Nb2Mn3Si (#194) was studied in r2SCAN meta-GGA, where its width of hyperbolic range equals 0.00 eV and its mean interband ε2 from 800 to 2500 nm equals 58.

SrIn2Se2S2 (Cccm) was studied in r2SCAN+rVV10, where its nearest neighbours (In–S) equals 2.45 Å, its nearest neighbours (In–Se) equals 2.60 Å and its nearest neighbours (Sr–S) equals 3.16 Å.

TiTa3V8 (P3m1) was studied in r2SCAN meta-GGA, where its volume equals 15 Å³ per atom.

Within r2SCAN+U, GdYFe2O6 (#26) is found to have a largest spin moment within a sphere of 6.85 μB, a mean spin splitting in the top 1 eV of filled states of 0.019 eV, a mean spin splitting in the bottom 1 eV of empty states of 0.007 eV and a best other order less best altermagnet of 0.3 meV per magnetic atom.

Within r2SCAN meta-GGA, Ni3Zn (#139) is found to have a magnetic moment of 0.4 μB per atom.

BaAgTeSe3 (#11) was studied in r2SCAN+rVV10, where its volume equals 28 Å³ per atom.

Within r2SCAN+U, Li4CoPoO6 (C2) is found to have a nearest neighbours (Po–O) of 2.04 Å, a nearest neighbours (Co–O) of 2.10 Å and a nearest neighbours (Li–O) of 2.10 Å.

Within r2SCAN+U, NiCr3(PO4)6 (#1) is found to have a calculated band gap of 0.0 eV.

Within r2SCAN meta-GGA, TiBe2 (#227) is found to have a reflectance (450 nm) of 51 %, a reflectance (550 nm) of 55 %, a reflectance (633 nm) of 56 % and a reflectance (650 nm) of 55 %.

Ti3Cr8Al (#160) was studied in r2SCAN meta-GGA, where its magnetic moment equals 0.0 μB per atom.

Ti5Fe6Al (Immm) was studied in r2SCAN meta-GGA, where its formation energy equals -0.2 eV per atom.

MgAl2Si6O16 (#1) was studied in r2SCAN shifted to the HSE06 gap, where its refractive index at 589 nm (at 37° from c) equals 1.47, its refractive index at 589 nm (at 40° from b) equals 1.47 and its refractive index at 589 nm (at 32° from a) equals 1.48.

TiAuIn (#216) was studied in r2SCAN shifted to the HSE06 gap, where its direct absorption at 589 nm equals 76 per μm and its efficiency of an ideal solar cell 0.5 μm thick by direct absorption equals 16.2 %.

La3Ag3Ga8 (#71) was studied in r2SCAN meta-GGA, where its electrons per atom (filled shells, Ga 4s) equals 1.1, its band centre from the Fermi level (filled shells, Ga 4s) equals -6.72 eV, its electrons per atom (filled shells, Ga 4p) equals 2.1 and its band centre from the Fermi level (filled shells, Ga 4p) equals -3.12 eV.

EuAg2Zn3 (#191) was studied in r2SCAN meta-GGA, where its field gradient Vzz (Zn) equals 3.39 ×10²¹ V/m², its field gradient's asymmetry (Zn) equals 0.99, its quadrupole coupling size (Zn) equals 10.0 MHz and its highest NQR line (Zn) equals 2.65 MHz.

PrZnSn (#194) was studied in r2SCAN meta-GGA, where its unscreened plasma energy of free electrons equals 2.12 eV, its least unscreened plasma energy over polarisations equals 1.40 eV, its lowest plasmon equals 13.01 eV, its sunlight absorbed by an opaque piece equals 48 %, its daylight through a 10 nm film equals 25 % and its width of hyperbolic range equals 0.05 eV.

Within r2SCAN meta-GGA, SrCa4Zn2 (P21/m) is found to have a resistivity times mean free path along worst axis of 39.5 ×10⁻¹⁶ Ω m² and a spin polarisation of current of -40 %.

In2HfBr6 (R-3) was studied in r2SCAN+rVV10, where its mean Bader charge (In) equals 0.78 e, its mean Bader charge (Hf) equals 2.31 e and its mean Bader charge (Br) equals -0.65 e.

LaCo2GeN (#63) was studied in r2SCAN meta-GGA, where its formation energy equals -0.6 eV per atom.

Y3MgCuAu2In2 (Amm2) was studied in r2SCAN meta-GGA, where its interband ε2 (3 eV) equals 12 and its interband ε2 (5 eV) equals 6.7.

Within r2SCAN meta-GGA, EuGaAl3 (I4mm) is found to have an electrons per atom (filled shells, Ga 4p) of 2.3, a band centre from the Fermi level (filled shells, Ga 4p) of -3.35 eV, an electrons per atom (filled shells, Al 3p) of 2.1 and a band centre from the Fermi level (filled shells, Al 3p) of -3.69 eV.

Within r2SCAN meta-GGA, Sr6CuZn5 (#65) is found to have a nearest neighbours (Sr–Zn) of 3.29 Å and a nearest neighbours (Sr–Cu) of 3.31 Å.

Within r2SCAN meta-GGA, CoGaSn (C2/m) is found to have a sizes of spin moments (with spin-orbit coupling, Co) of 0.91 μB.

Within r2SCAN meta-GGA, Y3ScZn (#63) is found to have a largest spin moment within a sphere of 0.29 μB.